DFT results

When LaHfN2 (space group R-3m) is calculated with DFT (r2SCAN), the ΔHf is -1.8 eV per atom.
We ran r²SCAN+rVV10 on CsCdI3 (space group P63/mmc) and found that its ΔHf is -1.2 eV per atom.
We ran DFT (r2SCAN) on Gd2MoO6 (space group C2/c) and found that its ΔHf is -3.1 eV per atom.
When BiZn2VO6 (space group P-1) is calculated with r²SCAN+rVV10, the ΔHf is -2.0 eV per atom.
We ran r²SCAN+U on orthorhombic BiCrO3 and found that its ΔHf is -1.9 eV per atom.
We ran r²SCAN+U on CeMnTeO6 (space group P-31c) and found that its ΔHf is -2.3 eV per atom.
When Cu2AlBS4 (space group I-4) is calculated with DFT (r2SCAN), the ΔHf is -0.7 eV per atom.
We ran DFT (r2SCAN) on Cu4MnS4 (space group I-42m) and found that its ΔHf is -0.4 eV per atom.
When Ti5Sn3 (space group P63/mcm) is calculated with r²SCAN+rVV10, the ΔHf is -0.4 eV per atom.
When Sr3Hg2In9 (space group Immm) is calculated with DFT (r2SCAN), the ΔHf is -0.4 eV per atom.
When zircon-type ScPO4 (space group I41/amd) is calculated with DFT (r2SCAN), the ΔHf is -3.2 eV per atom.
We ran DFT (r2SCAN) on SrZnGa (space group Imm2) and found that its ΔHf is -0.4 eV per atom.
We ran r²SCAN+rVV10 on NaIn2Ga (space group P4/mmm) and found that its ΔHf is -0.1 eV per atom.
We ran DFT (r2SCAN) on BaGe4O9 (space group P-6c2) and found that its ΔHf is -2.1 eV per atom.
We ran DFT (r2SCAN) on Ba3Tl4Pb7 (space group C2/m) and found that its ΔHf is -0.4 eV per atom.
In the lab, Sr3MgSi2O8 (P21/c) shows a formation enthalpy of -1058.9 kcal/mol (298 K). When Sr3MgSi2O8 (space group C2/c) is calculated with DFT (r2SCAN), the ΔHf is -3.3 eV per atom.
When MgZn4O5 (space group Cmc21) is calculated with r²SCANh, the ΔHf is -1.9 eV per atom.
We ran r²SCAN+U on Mg2Mo3O8 (space group P63mc) and found that its ΔHf is -2.3 eV per atom.
We ran DFT (r2SCAN) on HfZr3BN3 (space group Pm-3m) and found that its ΔHf is -1.7 eV per atom.
Experiment gives Ti5Si3 (P63/mcm) a formation enthalpy of -138.4 kcal/mol (298 K). We ran DFT (r2SCAN) on D88 Ti5Si3 and found that its ΔHf is -0.8 eV per atom.
When AgScSe2 (space group P212121) is calculated with hybrid DFT (HSE06), the ΔHf is -1.3 eV per atom.
When Sn2O3 (space group P21/c) is calculated with vdW-DF3-opt2, the ΔHf is -1.7 eV per atom.
When Mg6Rh5 (space group Immm) is calculated with DFT (r2SCAN), the ΔHf is -0.4 eV per atom.
We ran DFT (r2SCAN) on Sc2ZrO5 (space group Cmc21) and found that its ΔHf is -3.8 eV per atom.
We ran DFT (r2SCAN) on VBO4 (space group I-4) and found that its ΔHf is -2.5 eV per atom.
When Gd3AlO (space group Pm-3m) is calculated with r²SCAN+rVV10, the ΔHf is -1.5 eV per atom.
In experiments on Ca3UO6 (phase not stated), the formation enthalpy is -3305.4 kJ/mol (298.15 K, solution calorimetry). When Ca3UO6 (space group R-3) is calculated with r²SCAN+rVV10, the ΔHf is -3.5 eV per atom.
We ran DFT-PBEsol on Ti4GaSn (space group P-6m2) and found that its ΔHf is -0.4 eV per atom.
When Tl2CdGeTe4 (space group I-42m) is calculated with r²SCAN+rVV10, the ΔHf is -0.3 eV per atom.
When La2Pd2In (space group P4/mbm) is calculated with DFT (r2SCAN), the ΔHf is -0.9 eV per atom.
When In6ReO12 (space group R-3) is calculated with DFT (r2SCAN), the ΔHf is -1.8 eV per atom.
When Ca4SiO6 (space group R-3c) is calculated with DFT (r2SCAN), the ΔHf is -3.1 eV per atom.